Calculated properties

coesite (silicon(IV) oxide), neutral oxygen vacancy (V_O) (site 3 of 5), 24-atom supercell, O-rich conditions; RPBE (remark: doubtful: it includes the strain energy of another functional's geometry); formation enthalpy: 5.84 eV
NbWSe4 (space group P-6m2), neutral selenium vacancy (V_Se) (next to 3 Nb), vs. pure elements, 24 atoms/cell; rev-vdW-DF2 (remark: doubtful: it includes the strain energy of another functional's geometry); formation enthalpy: 2.44 eV
full-Heusler VFe2Al, neutral antisite vanadium on the aluminum sublattice, vs. pure elements, 32 atoms/cell; SevenNet-l3i5 (machine-learned potential); formation enthalpy: 1.09 eV
MnPtFe6 (space group P4/mmm), neutral Fe-on-Mn antisite, 32-atom cell, from the pure elements; r2SCAN (remark: doubtful: it includes the strain energy of another functional's geometry); formation enthalpy: -0.45 eV